Compound; Symmetry; System; Functional; Remark; Result
hexagonal GaN; P6₃mc; N interstitial at the c-type screw TD, Burgers vector [0001], line along [0001], lowest core structure found, one defect per 10.4 Å of line; r2SCAN meta-GGA; -; "distance of the lowest-energy site from the dislocation core centre, charge state +1 0.3 Å; excess Voronoi volume of its most stable site in the clean dislocation core, for charge state +1 -0.5 %"
cubic SiC; F4̄3m; V_Si at the C core of the 90° Lomer dislocation, Burgers vector 1/2⟨110⟩, line along ⟨110⟩, glide plane (001), core structure: 5/7 ring, one defect per 12.3 Å of line; r2SCAN meta-GGA; "the crystal between the cell's cores is strongly sheared; a neighbour fills the vacancy at the core or in the bulk"; distance of the lowest-energy site from the dislocation core centre, charge state +1 0.9 Å